Calculated properties

Crystal	Symmetry	Case	Method	Remark	Maximum zone-center phonon frequency (no LO-TO splitting) [cm-1]
SrSnP2O8	C2/m, No. 12	-	r²SCAN+D3(BJ)	without LO-TO splitting	1207
CdZn2STe2	I-4m2, No. 119	-	DFT-HSE06	without LO-TO splitting	256
RbSnH	P21/m	-	DFT-r2SCAN	without LO-TO splitting	1534
ZrTi2PtO	I4/mcm, No. 140	-	DFT-PBEsol	without LO-TO splitting	568
CrB-type NbB	Cmcm, No. 63	+3% shear strain between [001] and [010]	PET-OMAD-S (machine-learned potential)	without LO-TO splitting	611
KAgH2	C2/m, No. 12	-	PET-OMAD-S (machine-learned potential)	without LO-TO splitting	1205
CuAsTe	P-3m1, No. 164	-	DFT-HSE06	without LO-TO splitting	237
MgHgTe2	I-42d	at 2 GPa	DFT-HSE06	without LO-TO splitting	274
BaCu2P2	P4/nmm, No. 129	-	DFT-HSE06	without LO-TO splitting	263
In2SeS	R3m, No. 160	on the lattice of Y2SeS	MACE-MPA-0 (machine-learned potential)	without LO-TO splitting	176
MgZn2In2O6	R3m, No. 160	+1% biaxial strain in the (11-20) plane	DFT-r2SCAN	without LO-TO splitting	716
NbMo2C2N	Amm2, No. 38	-	PET-OMat-S (machine-learned potential)	without LO-TO splitting	638
Sr5MgS6	C2/m, No. 12	+2.4% uniaxial strain along [010], other dimensions held	DFT-r2SCAN	without LO-TO splitting	259
Hg3ZnTe4	Pm, No. 6	-1.2% uniaxial strain along [100]	PET-MAD-S 1.6+D3(BJ) (machine-learned potential)	without LO-TO splitting	180
Nb4AsP3	Pmm2, No. 25	-1.5% biaxial strain in the (001) plane	DFT-r2SCAN	without LO-TO splitting	390
Ga2TaAsO8	Cmmm, No. 65	-1.2% biaxial strain in the (010) plane	DFT-r2SCAN	without LO-TO splitting	919
BaCaGa	I4mm, No. 107	-	PET-OMAD-S (machine-learned potential)	without LO-TO splitting	147
Ge6SiC	P3m1	-	GFN1-xTB (tight binding)	without LO-TO splitting	536
Sc3MgGa2	P4/mmm	on the lattice of Sc3ZnGa2	DFT-PBEsol	without LO-TO splitting	300
ilmenite-type CoMnO3	-	-	SevenNet-l3i5 (machine-learned potential)	without LO-TO splitting	528
Ti4Mg3	P6/mmm, No. 191	-	DFT-r2SCAN	without LO-TO splitting	481
TiO	P-62m	-1.6% biaxial strain in the (10-10) plane	DFT-r2SCAN	without LO-TO splitting	602
PdAu2Sn4	R-3m	-	DFT-r2SCAN	without LO-TO splitting	171
Cu2ZnTiS2Se2	Fmm2, No. 42	-	PET-OMat-S (machine-learned potential)	without LO-TO splitting	383